Computed values

When the W-C pair (W on Cu's site and interstitial C) in Cu in Fm-3m (108-site supercell, 4.09 Å apart, sharing 1 host neighbour, C beside 6 Cu) is calculated with PBEsol on rescaled r2SCAN geometries (remark: not checked against measurements), the binding energy of the complex (positive if association is favoured) is 0.028 eV. We ran r2SCAN+rVV10 on one W atom on free-standing monolayer graphene with a single-hexagon pore of six missing atoms (remark: this method missed its lab check) and found that its maximum binding energy over all sites, relative to the free atom (positive = bound) is 8.79 eV, its energy at the most stable site relative to bulk W is -0.43 eV and its ΔE at the most stable site, relative to an adatom on the defect-free sheet is -8.19 eV.